Calculated properties

At the LDA on r2SCAN+rVV10 geometries level, a T-phase (P42/nmc) ZrO2 (101) film with 6 layers of metal ions and vacuum on both sides (indexed on a 3.6 × 3.6 × 5.2 Å cell, bare, doped with 1 Zn for Zr and 1 O vacancy per 45 Å² cell, dopants in the second cation layer) (remark: the same calculation in r2SCAN+rVV10 missed its lab check; the doped film is only metastable with the dopants in the middle; includes a rearrangement of a face with the dopants in the middle) shows a segregation energy relative to the film centre, negative if favourable of -1.115 eV per Zn.